DFT results

Crystal	Symmetry	Method	Real part of the dielectric constant at a wavelength of 633 nm	Dielectric loss factor ε″ at 633 nm wavelength
orthorhombic Zn₆Cu₂Mg	Immm, orthorhombic	DFT-r2SCAN	-14	24
IrBi4	I41/a	r2SCAN+rVV10	-1.8	21